Calculated properties

r2SCAN on HSE06 geometries gives the N_O–Si_Hf center in monoclinic HfO2 (space group No. 14) (charge 0, spin 1/2, on the O site with 4 Hf at a mean 2.20 Å, about C1 symmetry, nucleus: O with 1 Si at 1.65 Å and 2 Hf at 2.07 to 2.16 Å, 2.65 Å from the atom with the most spin) (remark: this charge is never the stable one) an eQV_zz/h at the ¹⁷O nucleus of -2.42 MHz and a Voronoi spin population of the atom of 0.019 electrons.
r2SCAN on HSE06 geometries predicts that the As_Si–P_Si center in quartz (SiO2) (space group No. 154) (charge -1, spin 1/2, about C1 symmetry, nucleus: O with 2 Si at 1.61 to 1.64 Å, 3.19 Å from the atom with the most spin) (remark: this charge is never the stable one) has an eQV_zz/h at the ¹⁷O nucleus of -5.21 MHz and a Voronoi spin population of the atom of 0.039 electrons.
DD-PBE0 on HSE06 geometries predicts that C_i in alpha-Al2O3 (charge +1, spin 1/2, about C1 symmetry, nucleus: O with 4 Al at 1.86 to 1.91 Å, 2.36 Å from the atom with the most spin) (remark: this charge is never the stable one; the sign means little, as η is near 1) has an eQV_zz/h at the ¹⁷O nucleus of 2.96 MHz.